Crystal & System & Theory & Remark & EA_v [eV] \\
\hline
gaseous LaF2 & name: lanthanum difluoride & CCSD(T)//ωB97X-D3(BJ) & not checked against measurements & 1.13 \\